{"formula": "Sn adatom defect in free-standing monolayer GaS", "xc": "DFT-HSE06", "remark": "such sites, shapes and spins missed their lab check", "vertical distance of Sn above the outermost atomic plane, charge +1 [angstrom]": 2.10, "Bader charge of the Sn atom in charge state +1 [e]": 0.72, "total magnetic moment (spin only) in charge state 0 [μB]": 2, "shortest Sn–S bond length, charge state 0 [angstrom]": 2.69, "vertical distance of Sn above the outermost atomic plane, charge 0 [angstrom]": 2.64, "Bader charge of the Sn atom in charge state 0 [e]": 0.12}
{"formula": "Sn adatom defect in free-standing monolayer MoSe₂ (2H phase)", "xc": "DFT-HSE06", "remark": "such sites, shapes and spins missed their lab check", "vertical distance of Sn above the outermost atomic plane, charge +1 [angstrom]": 2.24, "Bader charge of the Sn atom in charge state +1 [e]": 0.70, "total magnetic moment (spin only) in charge state 0 [μB]": 2, "shortest Sn–Se bond length, charge state 0 [angstrom]": 2.68, "vertical distance of Sn above the outermost atomic plane, charge 0 [angstrom]": 2.65, "Bader charge of the Sn atom in charge state 0 [e]": 0.23}
{"formula": "an adatom of Sn on free-standing monolayer 2H-WS2", "xc": "DFT-HSE06", "remark": "such sites, shapes and spins missed their lab check", "vertical distance of Sn above the outermost atomic plane, charge +1 [angstrom]": 2.21, "Bader charge of the Sn atom in charge state +1 [e]": 0.78, "total magnetic moment (spin only) in charge state 0 [μB]": 2, "shortest Sn–S bond length, charge state 0 [angstrom]": 2.61, "vertical distance of Sn above the outermost atomic plane, charge 0 [angstrom]": 2.60, "Bader charge of the Sn atom in charge state 0 [e]": 0.24}